compound; symmetry; functional; result
Ca3Pt6SiB2; R-3m; r2SCAN meta-GGA; "Ca 3d partial density of states at the Fermi level per eV per Ca atom 0.25; Pt 5d partial density of states at the Fermi level per eV per Pt atom 0.20; Si 3p partial density of states at the Fermi level per eV per Si atom 0.37; B 2p partial density of states at the Fermi level per eV per B atom 0.26"
IrTi4C2; Cmcm; r2SCAN meta-GGA; "Ti 3d partial density of states at the Fermi level per eV per Ti atom 0.47; Ir 5d partial density of states at the Fermi level per eV per Ir atom 0.14; C 2p partial density of states at the Fermi level per eV per C atom 0.059"